CN (Pnnm, no. 58) | DFT (PBEsol) | V/N: 6.1 Å3/atom
RuCu3 (P-6m2) | hybrid DFT (HSE06) | enthalpy of formation: 0.20 eV/atom